Cu3Sn in Pm-3m, (111) surface, 6.6 Å film
functional: DFT (LDA)
remark: doubtful: it includes the strain energy of another functional's geometry
surface energy σ: 1.04 J/m^2

tetragonal UCu2Si2 in I4/mmm, no. 139, (100) slab, 7.8 Å film
functional: DFT (LDA)
remark: doubtful: it includes the strain energy of another functional's geometry
surface energy σ: 2.21 J/m^2

SrZn2Al5 in Immm, (010) surface, 18.3 Å film
functional: WC
remark: doubtful: it includes the strain energy of another functional's geometry
surface energy σ: 0.93 J/m^2

MgPtO3 in R3c, (11-20) surface, 7.7 Å film
functional: DFT-PBEsol
surface energy σ: 1.96 J/m^2

tetragonal NiAgCu2 in I4/mmm, no. 139, (100) slab, 5.6 Å film
functional: WC
remark: doubtful: it includes the strain energy of another functional's geometry
surface energy σ: 1.96 J/m^2

tetragonal RhPt2 in I4_1/amd, no. 141, (101) slab, 7.6 Å film
functional: PET-MAD-S 1.6 (machine-learned potential)
surface energy σ: 2.31 J/m^2

cubic VWMoRu in F-43m, no. 216, (110) slab, 6.5 Å film
functional: SevenNet-l3i5 (machine-learned potential)
surface energy σ: 2.24 J/m^2

tetragonal ThAu2Si2 in I4/mmm, no. 139, (100) slab, 6.5 Å film
functional: PET-OMat-S (machine-learned potential)
surface energy σ: 1.10 J/m^2

Ba2PdGa2 in C2/m, (001) surface, 10.6 Å film
functional: DFT-HSE06
remark: doubtful: it includes the strain energy of another functional's geometry
surface energy σ: 0.54 J/m^2

BaSrCu2Si2 in P-3m1, (11-20) surface, 4.1 Å film
functional: SG4
remark: doubtful: it includes the strain energy of another functional's geometry
surface energy σ: 0.94 J/m^2

trigonal TlCdSbBr6 in P312, no. 149, (11-20) slab, 7.1 Å film
functional: DFT-HSE06
surface energy σ: 0.04 J/m^2

SrNiF4 in Cmc21, (010) surface, 7.2 Å film
functional: DFT-HSE06
remark: not the ground state
surface energy σ: 0.36 J/m^2

rhombohedral KIrS2 in R3m, no. 160, (11-20) slab, 5.5 Å film
functional: r2SCAN+SOC
remark: doubtful: it includes the strain energy of another functional's geometry
surface energy σ: 0.93 J/m^2

tetragonal LaYAu4 in P4/mmm, no. 123, (101) slab, 10.4 Å film
functional: DFT-PBEsol
surface energy σ: 1.25 J/m^2

orthorhombic BaY3Ru in Pmma, no. 51, (001) slab, 6.6 Å film
functional: DFT-PBEsol
surface energy σ: 0.62 J/m^2

triclinic CuClI in P-1, no. 2, (100) slab, 16.2 Å film
functional: DFT-r2SCAN
surface energy σ: 0.26 J/m^2

orthorhombic NbRhNi in Amm2, no. 38, (100) slab, 5.8 Å film
functional: r2SCAN+rVV10
surface energy σ: 2.80 J/m^2

hexagonal Zr2Ga in P6_3/mmc, no. 194, (10-10) slab, 4.2 Å film
functional: PET-OMat-S (machine-learned potential)
surface energy σ: 1.74 J/m^2

rhombohedral SrCaRhGa in R3m, no. 160, (11-20) slab, 6.4 Å film
functional: DFT-PBEsol
surface energy σ: 0.83 J/m^2

monoclinic Ca2Pd3Sb2 in C2/m, no. 12, (100) slab, 9.9 Å film
functional: r2SCAN+SOC
remark: doubtful: it includes the strain energy of another functional's geometry
surface energy σ: 0.77 J/m^2

Ta5Ru6Cu in Immm, (001) surface, 19.7 Å film
functional: PET-OMat-S (machine-learned potential)
surface energy σ: 2.31 J/m^2

trigonal LaZn2As2 in P-3m1, no. 164, (11-20) slab, 8.5 Å film
functional: HSEsol
remark: doubtful: it includes the strain energy of another functional's geometry
surface energy σ: 0.89 J/m^2

rhombohedral LaIrNi2 in R3m, no. 160, (11-20) slab, 8.4 Å film
functional: PET-OMat-S (machine-learned potential)
surface energy σ: 1.49 J/m^2

orthorhombic CaMg2Cu2 in Cmc2_1, no. 36, (110) slab, 8.1 Å film
functional: DFT-PBEsol
surface energy σ: 1.00 J/m^2

trigonal HfTa3C2As2 in P3m1, no. 156, (11-20) slab, 5.0 Å film
functional: r2SCAN+SOC
remark: doubtful: it includes the strain energy of another functional's geometry
surface energy σ: 2.34 J/m^2

monoclinic Ag2CuIn4 in C2/m, no. 12, (001) slab, 16.2 Å film
functional: DFT-HSE06
remark: doubtful: it includes the strain energy of another functional's geometry
surface energy σ: 0.65 J/m^2

V2Ti2O7 in P-1, (010) surface, 15.0 Å film
functional: r2SCAN+rVV10
remark: doubtful: it includes the strain energy of another functional's geometry
surface energy σ: 1.27 J/m^2

cubic Sc2Rh6B in Fm-3m, no. 225, (111) slab, 4.6 Å film
functional: DFT-PBEsol
surface energy σ: 2.38 J/m^2

monoclinic LaRhGe in C2/m, no. 12, (001) slab, 5.2 Å film
functional: DFT-r2SCAN
surface energy σ: 0.84 J/m^2

RbBaBr3 in Pmmn, (100) surface, 12.2 Å film
functional: vdW-DF3-opt2
remark: doubtful: it includes the strain energy of another functional's geometry
surface energy σ: 0.31 J/m^2

orthorhombic CuSbS in Pnma, no. 62, (010) slab, 7.9 Å film
functional: r2SCAN+D3(BJ)
surface energy σ: 0.57 J/m^2

orthorhombic ScAgSe2 in P2_12_12_1, no. 19, (100) slab, 7.9 Å film
functional: MACE-MPA-0+D3(BJ) (machine-learned potential)
surface energy σ: 0.66 J/m^2